Calculations on a tetragonal PbZr0.5Ti0.5O3(001) thin film (space group P4mm) with nickel (001) top and bottom electrodes shorted together (16 cation planes thick, ending in (Zr,Ti)O2 below and PbO above, ordered alloy, fcc Ni strained to fit the film, single domain, polarized away from the top interface, planes counted from the interface that the polarization points away from) with r2SCAN+rVV10 (remark: not checked against measurements; an interface reacted) yield an electronic density of states D(EF) in cation layer 7 of 1e-05 per eV per cation, an electronic density of states D(EF) in cation layer 8 of 3.2e-06 per eV per cation, an electronic density of states D(EF) in cation layer 9 of 8.4e-06 per eV per cation, an electronic density of states D(EF) in cation layer 10 of 6.3e-05 per eV per cation, an electronic density of states D(EF) in cation layer 11 of 0.00024 per eV per cation and an electronic density of states D(EF) in cation layer 12 of 0.0031 per eV per cation. Calculations on a shorted capacitor of polar (Pca21) Hf0.5Zr0.5O2 (001) between Ti-ended TiN(111) electrodes (8 cation planes thick, ordered alloy, rock-salt TiN strained to fit the film, abrupt single-domain model, polarization counted from cubic fluorite, polarized from bottom to top, with one added O atom between cation planes 2 and 3 from the bottom, one per 79 Å², neutral cell, planes counted from the interface that the polarization points away from) with r2SCAN+rVV10 (remark: not checked against measurements; the film became distorted at an interface) yield an electronic density of states D(EF) in cation layer 7 of 0.035 per eV per cation and an electronic density of states D(EF) in cation layer 8 of 0.28 per eV per cation. Calculations on a shorted capacitor of polar (Pca21) Hf0.5Zr0.5O2 (001) between IrAl(110) electrodes (8 cation planes thick, ordered alloy, CsCl-type IrAl strained to fit the film, abrupt single-domain model, polarization counted from cubic fluorite, polarized from bottom to top, with one O moved from the film's outermost layer into the electrode at the top interface, one per 79 Å², neutral cell, planes counted from the interface that the polarization points away from) with r2SCAN+rVV10 (remark: not checked against measurements; an electrode reconstructed; the defect may be spread over several sites) yield an electronic density of states D(EF) in cation layer 7 of 0.0051 per eV per cation and an electronic density of states D(EF) in cation layer 8 of 0.090 per eV per cation. With r2SCAN+rVV10, we obtain for a shorted metal-ferroelectric-metal structure of Pca2_1 HfO2(001) with Ti-terminated TiN(111) as top and bottom electrodes (8 cation planes thick, rock-salt TiN strained to fit the film, abrupt single-domain model, polarization counted from cubic fluorite, with 1/2 O removed for each outermost cation at its top interface, polarized away from the top interface, planes counted from the interface that the polarization points away from) (remark: not checked against measurements) an electronic density of states D(EF) in cation layer 7 of 0.019 per eV per cation and an electronic density of states D(EF) in cation layer 8 of 0.31 per eV per cation. With r2SCAN+rVV10, we obtain for a shorted capacitor of wurtzite Al0.67Sc0.33N (0001) on Ti-ended TiN(111) and under W(110) (8 cation planes thick, ordered alloy with zigzag chains of the rarer cation, rock-salt TiN and bcc W strained to fit the film, abrupt single-domain model, polarized away from the top interface, planes counted from the interface that the polarization points away from) (remark: not checked against measurements; the bottom electrode is strained by up to 5.6%) an electronic density of states D(EF) in cation layer 7 of 0.0070 per eV per cation and an electronic density of states D(EF) in cation layer 8 of 0.025 per eV per cation.